Simulation summary

| Formula | Space group | System | Method | Remark | Result |
|---|---|---|---|---|---|
| LuZr2TaPbC3 | P-6m2 | - | r2SCAN | - | shear modulus 104 GPa; Young's modulus 256 GPa |
| AcKN2H2 | R-3m | - | r2SCAN | - | bulk modulus 50 GPa |
| TaKAs2 | R-3m | - | r2SCAN | - | volume 23.6 Å³/atom |
| Li2Sc6Sb3Se6 | P-31m | - | PBEsol | - | net magnetic moment 0.00 μB/atom |
| AgPH2S | P4_1 | - | r²SCANh | - | volume 18.2 Å³/atom |
| rock-salt HfC | Fm-3m | dilute Sc impurity | r2SCAN | - | heat of solution of Sc on Hf's site -1.09 eV; heat of solution of Sc on Hf's site at saturation 0.11 eV; change of volume by one atom of Sc on Hf's site 0.2 Å³; binding energy of Sc on Hf's site with a vacancy 0.32 eV |
| Ba24RhB8O24P7 | P-3m1 | - | r2SCAN | - | calculated band gap 1.64 eV |
| MgIn2 | I4/mmm | - | r²SCAN+rVV10 | - | net magnetic moment 0.00 μB/atom |
| YZr5N8 | Pmn21 | - | r2SCAN | - | bulk modulus 186 GPa |
| LiAu7 | I4/mmm | (112) surface | r2SCAN | - | surface energy 0.94 J/m2 |
| luzonite Ga0.75Al0.25As(310) surface | P-43m | - | r2SCAN | perhaps lowered by a distortion | surface energy 0.98 J/m2 |
| RaHgTe2 | I4/mcm | neutral Hg vacancy, Hg-rich | r²SCAN+rVV10 | - | formation energy 1.96 eV |